Calculated properties

- orthorhombic Au$_{2}$SiTe$_{3}$ in No. 36: HSE06 volume per atom 36.2 Å^3/atom
- monoclinic Al$_{3}$SbI$_{6}$ in No. 4: r²SCAN+rVV10 volume per atom 38.7 Å^3/atom
- cubic Zr$_{2}$Hf$_{2}$AcRa$_{3}$O$_{12}$ in No. 224: r²SCAN heat of formation -3.52 eV atom⁻¹
- AgAuSe in C2/m: r²SCANh heat of formation -0.16 eV atom⁻¹
- perovskite GaYO$_{3}$ (010) surface, against: GaAs: band alignment (HSE06, as a correction to r²SCAN) (remark: about 0.8 eV less on a face of like energy) hole barrier height Φ$_{h}$ from GaAs (HSE06) 2.46 eV
- Zn4PSe2I in I-42m, (101) surface: r²SCAN specific surface energy 0.35 J/m²
- rhombohedral TiZrN$_{2}$ in No. 166: PBEsol total magnetic moment per atom 0.00 μ_B/atom
- rhombohedral RuPtP$_{8}$F$_{24}$ in No. 160: HSE06+D3 theoretical SOC-corrected band gap 2.26 eV, mass density 3.05 g/cm3, decomposition energy (negative if stable) 92 meV atom⁻¹